At the MGGAC level, GaPSiSe (P3m1, trigonal) shows a theoretical smallest direct gap of 2.618 eV.
According to r2SCAN0, MgHg2ZnTe4 (Pmm2) has a theoretical smallest direct gap of 2.041 eV.
In experiments on ZnO (adamantine, P63mc), the band gap is 3.3 eV (300 K). According to LDA, ZnO (P6<sub>3</sub>mc, hexagonal) has a theoretical smallest direct gap of 0.866 eV.
At the HSE06 level, K2S2O5 (P21/m) (-2.25% biaxial strain in the (001) plane) shows a theoretical smallest direct gap of 4.985 eV, an energy relative to the unstrained cell of 2.529 meV/atom and a mean in-plane stress, positive in tension of -0.860 GPa.
According to HSE06, CuAg<sub>3</sub>Cl<sub>4</sub> (I-42m, tetragonal) (+3.6% (100) biaxial strain, out-of-plane dimension fixed) has a theoretical smallest direct gap of 2.142 eV, an energy relative to the unstrained cell of 13.05 meV/atom and a mean in-plane stress, positive in tension of 2.095 GPa.
At the HSE06 level, PbSiO<sub>4</sub> (P2/c, monoclinic) (keeping the SnSiO<sub>4</sub> lattice) shows a theoretical smallest direct gap of 3.192 eV.
According to r2SCAN, AlGaAsSb (Pmc2<sub>1</sub>, orthorhombic) ((100) plane strained biaxially by -0.5%) has a theoretical smallest direct gap of 0.561 eV.
When CdSiP2 (I-42d) is measured, the smallest direct gap is 2.71 eV (300 K, reflectance spectra). At the HISS level, CdSiP2 (I-42d) shows a theoretical smallest direct gap of 2.274 eV.
At the GAM level, RbLiGa2S4 (I-4) shows a theoretical smallest direct gap of 2.604 eV.
According to LDA, SnZrO<sub>4</sub> (Cmmm, orthorhombic) has a theoretical smallest direct gap of 2.122 eV.
At the DD-r2SCANH level, AlZn<sub>2</sub>AgS<sub>4</sub> (I-42m, tetragonal) shows a theoretical smallest direct gap of 3.648 eV.
At the SCAN0 level, SnCdK<sub>2</sub>S<sub>4</sub> (I-42m, tetragonal) ((110) plane strained biaxially by +1%) shows a theoretical smallest direct gap of 4.155 eV.